Sr3As4 (space group Fdd2), (101) surface / r²SCAN / surface energy: 0.6 J/m²
L12 GeNi3, (110) face / r²SCAN / surface energy: 2.1 J/m²
Suzuki phase Br8Li6Mg, (210) face / r²SCAN / surface energy: 0.2 J/m²
BaNiO5Y2 (space group Immm, #71), (010) face / r²SCAN / surface energy: 1.1 J/m²
Ag2GeSrTe4 (space group I222, #23), (001) face / r²SCAN / surface energy: 0.3 J/m²
CaLiP (space group Pnma, #62), (112) face / r²SCAN / surface energy: 1.0 J/m²
CFe3V3 (space group Fd-3m, #227), (110) face / r²SCAN / surface energy: 2.8 J/m²
NaZn2InTe4 (space group I-42m), (101) surface / r²SCAN / surface energy: 0.3 J/m²
MgSnTe4Tl2 (space group I-42m, #121), (110) face / r2SCAN+rVV10 (remark: may be polar) / surface energy: 0.6 J/m²
CuGeS7Sm3 (space group P63, #173), (10-12) face / r²SCAN / surface energy: 0.8 J/m²
pirquitasite (Ag2S4SnZn) (space group I-4, #82), (101) face / r²SCAN (remark: may be polar) / surface energy: 0.4 J/m²
La3P4Rh4 (space group Immm, #71), (114) face / r²SCAN / surface energy: 1.1 J/m²